monoclinic Bi2Rh (C2/m) by HSE06 => computed band-gap energy 0.0 eV [lab value: Bi2Rh (phase not stated): band gap = 0 eV (a metal, no gap)]
2H-ZnS, uniaxial [1-100] strain of -4.5%, laterally clamped by M05-2X => computed band-gap energy 5.9 eV [lab value: unstrained ZnS (2H, P63mc): band gap = 3.91 eV (2 K, gap at Gamma)]
orthorhombic VCr3B2 (Fmm2) by LDA => computed band-gap energy 0.0 eV
monoclinic Ca4SeS5 (Cm) by PBEsol => computed band-gap energy 1.4 eV